Calculated properties

We ran r²SCAN on the (111) surface plane of ScHfAu$_2$ [#225] and found that its surface formation energy is 1.46 J m⁻².